Simulation summary

r²SCAN gives the radium cadmium neptunium oxide Ra2CdNpO6 (space group Fm-3m) a formation energy of -2.83 eV/atom.
r²SCAN predicts that Ba2Pd6BAs (space group R-3m) has a N_5d(EF) of Ba in states/(eV·Ba atom) of 0.38, a N_4d(EF) of Pd in states/(eV·Pd atom) of 0.30, a N_2p(EF) of B in states/(eV·B atom) of 0.53, a N_4s(EF) of As in states/(eV·As atom) of 0.042 and a N_4p(EF) of As in states/(eV·As atom) of 0.62.
r²SCAN gives TiW (space group Cmmm) a 3d orbital population per Ti atom (occupied states) of 2.9, an EF-referenced center of mass of the occupied Ti 3d partial DOS of -1.46 eV, a 5d orbital population per W atom (occupied states) of 5.1 and an EF-referenced center of mass of the occupied W 5d partial DOS of -2.13 eV.
r²SCAN gives TiOF2 (space group C2221) a ΔE_hull of 28 meV per atom, an E_coh of 5.86 eV/atom and a density of 3.40 g/cm³. Experimentally, TiOF2 (cubic, Pm-3m) has a density of 3.09 g/cm³ (X-ray diffraction).